Calculated properties

r2SCAN+rVV10 predicts that a freestanding ZrO2 membrane with (101) faces and 8 cation layers, derived from the polar oIII polymorph (Pca2_1) (polar axis: c, biaxial strain: +3%, adsorbates per 39 Å² cell: 1 OH⁻ (positive face) + 1 H⁺ (negative face)) (remark: not checked against measurements) has a mean bond length of O bound to 2 cations (at the polarization's positive face) of 1.99 Å, a mean Bader charge of O bound to 2 cations (at the polarization's positive face) of -1.23 e, a mean bond length of O bound to 3 cations (at the polarization's positive face) of 2.14 Å, a mean Bader charge of O bound to 3 cations (at the polarization's positive face) of -1.31 e, a mean bond length of OH bound to 1 cation (at the polarization's positive face) of 1.94 Å and a mean Bader charge of OH bound to 1 cation (at the polarization's positive face) of -0.63 e.

r2SCAN+rVV10 gives a free-standing (-111) film of 5 cation layers cut from monoclinic (P21/c) Hf0.5Zr0.5O2 (Hf and Zr in alternate planes, bare) (remark: not checked against measurements) a mean bond length of O bound to 2 cations (at the surface) of 1.98 Å, a mean Bader charge of O bound to 2 cations (at the surface) of -1.21 e, a mean bond length of O bound to 3 cations (at the surface) of 2.14 Å, a mean Bader charge of O bound to 3 cations (at the surface) of -1.33 e, a mean bond length of O bound to 4 cations (at the surface) of 2.19 Å and a mean Bader charge of O bound to 4 cations (at the surface) of -1.36 e.

r2SCAN+rVV10 gives a freestanding HfO2 membrane with (001) faces and 2 cation layers, derived from the polar oIII polymorph (Pca2_1) (polar along c, both faces bare and identified by their as-cleaved polarity) (remark: not checked against measurements; the film left that phase as it relaxed, and what it became depends on the search) a mean bond length of O bound to 2 cations (at the polarization's positive face) of 2.00 Å, a mean Bader charge of O bound to 2 cations (at the polarization's positive face) of -1.28 e, a mean bond length of O bound to 3 cations (at the polarization's positive face) of 2.07 Å and a mean Bader charge of O bound to 3 cations (at the polarization's positive face) of -1.30 e.

r2SCAN+rVV10 predicts that the 10-cation-layer rutile (P42/mnm) TiO2(001) slab in vacuum (pristine surfaces, ε_biaxial = +2%) (remark: not checked against measurements) has a mean bond length of O bound to 2 cations (at the face with the lower vacuum level) of 1.87 Å, a mean Bader charge of O bound to 2 cations (at the face with the lower vacuum level) of -1.14 e, a mean bond length of O bound to 3 cations (at the face with the lower vacuum level) of 1.97 Å and a mean Bader charge of O bound to 3 cations (at the face with the lower vacuum level) of -1.13 e.